DFT results

[HSE06 hybrid DFT] In2AlGa2As4Bi (C222_1) (remark: doubtful: it includes the strain energy of another functional's geometry): energy of mixing from In2Al3As4Bi and In2Ga3As4Bi in the I-4m2 structure = 7.793 meV/atom